Simulation summary

According to ωB97X-D3(BJ), gaseous Ta(OEt)3 (name: triethoxotantalum) has an energy of zero-point vibrations of 5.757 eV.
At the ωB97X-D3(BJ) level, gaseous Si(OH)(OEt)3 (name: triethoxy(hydroxy)silane) shows an energy of zero-point vibrations of 6.283 eV.
At the ωB97X-D3(BJ) level, gaseous W(O)Me2⁻ (doublet, anion of: dimethyloxotungsten) shows an energy of zero-point vibrations of 1.923 eV.
According to ωB97X-D3(BJ), gaseous W(CO)5(CNMe)⁺ (doublet, cation of: pentacarbonyl(methyl isocyanide)tungsten) has an energy of zero-point vibrations of 2.411 eV.
At the ωB97X-D3(BJ) level, gaseous Rh(C5Me5) (name: (pentamethylcyclopentadienyl)rhodium) shows an energy of zero-point vibrations of 6.051 eV.
According to ωB97X-D3(BJ), gaseous GeMeBr (name: bromo(methyl)germanium) has an energy of zero-point vibrations of 0.992 eV, a harmonic frequency of the softest vibrational mode of 98 cm^-1 and a highest harmonic vibrational frequency of 3150 cm^-1.
According to ωB97X-D3(BJ), gaseous HfCpBr2⁻ (singlet, anion of: dibromo(cyclopentadienyl)hafnium) (remark: a ground state's spin is unsure) has an energy of zero-point vibrations of 2.283 eV.
At the ωB97X-D3(BJ) level, gaseous W(PH3)⁺ (sextet, cation of: (phosphine)tungsten) shows an energy of zero-point vibrations of 0.748 eV, a harmonic frequency of the softest vibrational mode of 314 cm^-1 and a highest harmonic vibrational frequency of 2536 cm^-1.
According to ωB97X-D3(BJ), gaseous ClO⁻ (singlet, anion of: chlorine monoxide) has an energy of zero-point vibrations of 0.044 eV and a harmonic frequency of 706 cm^-1.
At the ωB97X-D3(BJ) level, gaseous CI (name: iodomethylidyne radical) shows an energy of zero-point vibrations of 0.041 eV and a harmonic frequency of 666 cm^-1.
At the ωB97X-D3(BJ) level, gaseous AlCl2(AsH3)⁺ (singlet, cation of: (arsine)dichloroaluminium) shows an energy of zero-point vibrations of 0.793 eV, a harmonic frequency of the softest vibrational mode of 14 cm^-1 and a highest harmonic vibrational frequency of 2403 cm^-1.
At the ωB97X-D3(BJ) level, gaseous MoCp(allyl)⁺ (quartet, cation of: (allyl)(cyclopentadienyl)molybdenum) (remark: a ground state's spin is unsure) shows an energy of zero-point vibrations of 4.222 eV.
At the ωB97X-D3(BJ) level, gaseous RhFCl (name: chlorofluororhodium) shows an energy of zero-point vibrations of 0.078 eV.
According to ωB97X-D3(BJ), gaseous GeF2Br2 (name: dibromodifluorogermane) has an energy of zero-point vibrations of 0.190 eV, a harmonic frequency of the softest vibrational mode of 94 cm^-1 and a highest harmonic vibrational frequency of 758 cm^-1.
According to ωB97X-D3(BJ), gaseous Si(iBu)F3⁻ (doublet, anion of: trifluoro(isobutyl)silane) (remark: the ion is at best metastable) has an energy of zero-point vibrations of 3.530 eV.
At the ωB97X-D3(BJ) level, gaseous CFCl⁺ (doublet, cation of: chlorofluoromethylene) shows an energy of zero-point vibrations of 0.186 eV.